1. an O vacancy near the interface of orthorhombic HfO2(100) on amorphous SiO2, 4.6 Å into the amorphous SiO2 from interface 2, at a site bonded to 2 Si: hybrid DFT (HSE06) (remark: one site in one model; a metastable level; not converged with the cell's size; this method missed its lab check) (+2/+1) charge transition level above the VBM of orthorhombic HfO2 3.65 eV, (+2/+1) transition level below the conduction band minimum of orthorhombic HfO2 2.38 eV, Et − Ev (+2/+1), a-SiO2 4.14 eV, (+2/+1) charge transition level below the CBM of amorphous SiO2 3.33 eV